{"compound": "O2Pb", "space_group": "Pnma, orthorhombic", "system": "biaxially strained by +1.5% in the (010) plane", "method": "MACE-MPA-0 (machine-learned potential)", "energy relative to the unstrained cell [meV/atom]": 3.031, "mean in-plane stress, positive in tension [GPa]": 2.239}
{"compound": "BeMg2SeTe2", "space_group": "Imm2, orthorhombic", "system": "ε_biax = +2.4% in the (010) plane, all other strains zero", "method": "PET-OMat-S (machine-learned potential)", "energy relative to the unstrained cell [meV/atom]": 9.181, "mean in-plane stress, positive in tension [GPa]": 2.086}